{"compound": "α-cristobalite SiO2(101) with a single-silanol density of 4.9 nm⁻²", "system": "reaction Ge-O-H* + SiH3(NiPr2) → Ge-O-SiH3* + HNiPr2 (next cycle's ligand exchange; following O-H* + GeCl4 → O-GeCl3* + HCl and then O-GeCl3* + H2O → O-GeCl2(OH)* + HCl and then O-GeCl2(OH)* + H2O → O-GeCl(OH)2* + HCl and then O-GeCl(OH)2* + H2O → O-Ge(OH)3* + HCl; the grafted Ge is bonded to one O of the surface), in-plane supercell area of 1.63 nm²", "method": "RPBE//r2SCAN+rVV10", "remark": "not checked against measurements", "reactant E_ad (negative for exothermic adsorption) [eV]": 0.31, "net energy change from isolated reactants to isolated products [eV]": -0.63, "reaction energy ΔE at the best site sampled, with reactants and products at infinite separation [eV]": -0.63, "net energy change for adsorption plus surface reaction, starting from separated reactants and excluding product desorption [eV]": -0.29, "desorption energy of the gas-phase product [eV]": -0.34}
{"compound": "H-terminated Si(110) (one H per surface Si atom)", "system": "etch step F2(g) → F (on the site's neighbour Si) + F (on the site's own Si), with the surface's Si-Si parted (the first reaction of F2 near the Si-Si back bond of (*Si)(*SiH)SiF2; once the site has reacted with 1 HF), simulation cell of 1.25 nm²", "method": "r2SCAN+rVV10", "remark": "not checked against measurements", "initial-state adsorption energy E_ad (negative for binding) [eV]": -0.12, "ΔE (separated reactants → product) [eV]": -7.61}
{"compound": "Ge(100)-(2×1) with each dimer carrying OH on one atom and H on the other, OH always on the same side of the row", "system": "reaction O-H* + Ta(NMe2)5 → O-Ta(NMe2)4* + HNMe2 (first ligand exchange), A = 1.28 nm² per surface cell", "method": "rev-vdW-DF2//r2SCAN+rVV10", "remark": "not checked against measurements", "pre-reaction adsorption energy, negative when bound [eV]": -0.79, "E(separated products) − E(separated reactants) [eV]": -1.14, "overall reaction energy at the best site found, separated reactants to separated products [eV]": -1.39, "E_rxn with the gaseous product still adsorbed, relative to the separated reactants [eV]": -1.99, "desorption energy of the gaseous product [eV]": 0.85}